First-principles data

β-silicon nitride [P6₃/m], substitutional Pb on the Si site (PbSi), q = 0
functional: r2SCAN meta-GGA
Bader charge of N (one atom 3.2 Å from the defect's centre): -2.31 e
Bader charge of N (mean over 2 atoms 3.4 Å from the defect's centre): -2.31 e